Simulation summary

formula & case & method & remark & change in adsorption energy from the clean surface (positive if weaker) [eV] \\
\hline
(CH3)2NNH2 adsorbed on Ru(0001) precovered with 1.3 cod per nm² & 1.59 nm² cell, cod: 1,5-cyclooctadiene & r²SCAN+rVV10//rev-vdW-DF2 & the same calculation in rev-vdW-DF2 missed its lab check on clean surfaces; the clean surface's cell may differ in width & 0.43 \\
AlH3(N(CH3)3) adsorbed on Mo(110) precovered with 5.3 I per nm² & 1.12 nm² cell & RPBE//rev-vdW-DF2 & the same calculation in rev-vdW-DF2 missed its lab check on clean surfaces; it may split as it lands; an adsorbed state may be short-lived & 1.62 \\
NbI$_{5}$ adsorbed on Si-terminated NbSi$_{2}$(10-12) precovered with 7.8 Cl per nm² & simulation cell of 1.53 nm² in the surface plane & optB88-vdW//rev-vdW-DF2 & the same calculation in rev-vdW-DF2 missed its lab check on clean surfaces; the surface itself rearranges; the layer rearranges into a lower form than its reference; an adsorbed state may be short-lived; it may split as it lands; the layer has a lower arrangement that the search missed; it binds differently on the clean surface & 2.47 \\
I-precovered (6.8 nm⁻²), Al-terminated θ-CuAl$_{2}$(001) with adsorbed AlI$_{3}$ & simulation cell of 1.46 nm² in the surface plane & RPBE//rev-vdW-DF2 & the same calculation in rev-vdW-DF2 missed its lab check on clean surfaces; the surface itself rearranges; an adsorbed state may be short-lived; it binds differently on the clean surface & 1.58 \\
CH$_{3}$OH adsorbate on Rh(111) precovered with ethylcyclopentadienyl at an areal density of 1.9 nm⁻² & simulation cell of 1.57 nm² in the surface plane & rev-vdW-DF2 & this method missed its lab check on clean surfaces; the clean surface's cell may differ in width; it binds differently on the clean surface & 0.06 \\
Si$_{2}$Cl$_{6}$ on δ-Ni$_{2}$Si(100) in the b < a < c setting, Ni-terminated, precovered with Si (13.4 nm⁻²) & simulation cell of 1.05 nm² in the surface plane & optB88-vdW//rev-vdW-DF2 & the same calculation in rev-vdW-DF2 missed its lab check on clean surfaces; it binds differently on the clean surface & 0.42 \\
AlClI$_{2}$ adsorbed on the mixed aluminum/cobalt-terminated (110) face of CoAl already covered with 6.6 chlorine atoms per square nanometer & simulation cell of 0.91 nm² in the surface plane & RPBE//rev-vdW-DF2 & the same calculation in rev-vdW-DF2 missed its lab check on clean surfaces; the layer rearranges into a higher form than its reference, and a lower one may exist; an adsorbate has partly split; an adsorbed state may be short-lived & 2.86 \\
Al(CH$_{3}$)$_{2}$Cl adsorbed on Al-terminated Al$_{3}$Ti(110) precovered with 6.4 I per nm² & simulation cell of 1.4 nm² in the surface plane & RPBE//rev-vdW-DF2 & the same calculation in rev-vdW-DF2 missed its lab check on clean surfaces; the surface itself rearranges; the layer rearranges into a lower form than its reference; an adsorbed state may be short-lived; an adsorbate has partly split; it binds differently on the clean surface & 0.75 \\
HI adsorbed on Ir(111) precovered with 3.1 acac per nm² & 1.61 nm² cell, acac: acetylacetonate & rev-vdW-DF2 & this method missed its lab check on clean surfaces; an adsorbed state may be short-lived; the layer has a lower arrangement that the search missed; the search may have missed a lower arrangement of the layer; the clean surface was searched harder than the layer; the clean surface's cell may differ in width; it binds differently on the clean surface & 0.47 \\
SiH$_{3}$ adsorbed on the F-precovered (16.9 nm⁻²), Si-terminated (112) surface of tetragonal WSi$_{2}$ & simulation cell of 1.24 nm² in the surface plane & r²SCAN+rVV10//rev-vdW-DF2 & the same calculation in rev-vdW-DF2 missed its lab check on clean surfaces; the surface itself rearranges; the layer rearranges into a higher form than its reference, and a lower one may exist; an adsorbed state may be short-lived; the layer has a lower arrangement that the search missed; may include a further rebuilding of the surface & 1.16 \\
HBr adsorbed on Si-terminated Mo3Si(110) precovered with 7.4 Br per nm² & 1.35 nm² cell & RPBE//rev-vdW-DF2 & the same calculation in rev-vdW-DF2 missed its lab check on clean surfaces; an adsorbed state may be short-lived; it binds differently on the clean surface & -0.03 \\
adsorbed SiH$_{3}$N(CH$_{3}$)$_{2}$ on the silicon-terminated (111) surface of CoSi$_{2}$ already bearing 6.3 CH$_{2}$CHCH$_{2}$ per square nanometer & simulation cell of 1.12 nm² in the surface plane & rev-vdW-DF2 & this method missed its lab check on clean surfaces; the surface itself rearranges; the search may have missed a lower arrangement of the layer; it binds differently on the clean surface & 0.60 \\
H$_{2}$ adsorbed on the mixed aluminum/iridium-terminated (110) face of IrAl already covered with 11.7 hydrogen atoms per square nanometer & simulation cell of 1.02 nm² in the surface plane & RPBE//rev-vdW-DF2 & the same calculation in rev-vdW-DF2 missed its lab check on clean surfaces; it may split as it lands & 0.01 \\
adsorbed AlH(CH$_{3}$)$_{2}$ on an Al$_{3}$Sc(111) surface terminated by aluminum and scandium and already carrying 2.5 acetylacetonate ligands per square nanometer & 2.03 nm² cell, acac: acetylacetonate & rev-vdW-DF2 & this method missed its lab check on clean surfaces; an adsorbed state may be short-lived; the clean surface's cell may differ in width & 0.25 \\
SiHCl$_{3}$ adsorbed on Si-terminated MnP-structured RhSi(011) (b < a < c) precovered with 10.1 F nm⁻² & simulation cell of 1.58 nm² in the surface plane & RPBE//rev-vdW-DF2 & the same calculation in rev-vdW-DF2 missed its lab check on clean surfaces; the surface itself rearranges; the layer rearranges into a lower form than its reference; may include a further rebuilding of the surface; it binds differently on the clean surface & 0.42 \\
Ta(CH$_{3}$)$_{3}$Cl$_{2}$ adsorbed on Al-terminated Al$_{3}$Ta(110) precovered with 17.9 Ta per nm² & simulation cell of 1.4 nm² in the surface plane & r²SCAN+rVV10//rev-vdW-DF2 & the same calculation in rev-vdW-DF2 missed its lab check on clean surfaces; it may split as it lands; it binds differently on the clean surface & -5.74 \\